Ag1 Ga1 La2 Se5 in Cmc2₁, #36 by r²SCAN+rVV10 → bulk modulus 61 GPa
Ca1 Mg3 Zn8 in P3m1, #156 by DFT-r2SCAN → bulk modulus 68 GPa
O6 Ta2 W1 in P4₂/mnm, #136 by r²SCAN+U → bulk modulus 238 GPa
Cr1 Mo1 O6 Y1 in P3̄1c, #163 by r²SCAN+U → bulk modulus 164 GPa
Al3 Mg1 Pt1 in P2₁/m, #11 by DFT-r2SCAN → bulk modulus 74 GPa
Al2 Mg1 Pd4 Y1 in R3̄m, #166 by DFT-r2SCAN → bulk modulus 110 GPa
Mg2 Pd4 Sc1 Y1 in R3̄m, #166 by DFT-r2SCAN → bulk modulus 100 GPa
Cr2 O8 Sr3 Y1 in P1, #1 by r²SCAN+U → bulk modulus 140 GPa
LaYMn4Ge4 in P4/mmm by DFT-r2SCAN → bulk modulus 82 GPa
C₅H₆N₄O in P2₁, #4 by r²SCAN+rVV10 → bulk modulus 19 GPa
Ca2 Cu1 Pt3 Si4 in P4̄m2, #115 by DFT-r2SCAN → bulk modulus 131 GPa
Ag2 Al5 La1 in Immm, #71 by DFT-r2SCAN → bulk modulus 87 GPa
Ba1 Cu1 Si1 in P2₁3, #198 by DFT-r2SCAN → bulk modulus 55 GPa
Co1 Hf1 La2 O6 in P2₁/c, #14 by r²SCAN+U → bulk modulus 159 GPa
Fe1 Ir1 Pt6 in I4/mmm, #139 by DFT-r2SCAN → bulk modulus 269 GPa
Br2 H1 La1 in P6₃/mmc, #194 by r²SCAN+rVV10 → bulk modulus 26 GPa